First-principles data

Formula & Symmetry & System & Functional & Remark & Result \\
\hline
Cd$_{2}$Th & P6/mmm & (11$\bar{2}$0)-oriented surface, film 5.0 angstroms in thickness & BEEF-vdW & doubtful & density of states within about 0.2 eV of the Fermi level 1.249 states/eV per atom \\
MoAg$_{2}$Br$_{6}$ & R$\bar{3}$ & two-dimensional crystal, 1L nanosheet & r²SCAN+rVV10 & - & density of states within about 0.2 eV of the Fermi level 0.689 states/eV per atom; spin polarisation near the Fermi level 93.03 %; largest spin moment on one atom 1.970 μB \\
ZrSc$_{2}$N$_{3}$ & P$\bar{3}$m1 & (10$\bar{1}$0)-oriented surface, film 13.8 angstroms in thickness & HSE12s & - & density of states within about 0.2 eV of the Fermi level 0.117 states/eV per atom \\
MnFe5Co2 & Cmm2 & - & hybrid DFT (HSE06) & - & density of states within about 0.2 eV of the Fermi level 0.372 states/eV per atom; spin polarisation near the Fermi level -43.77 %; largest spin moment on one atom 3.508 μB \\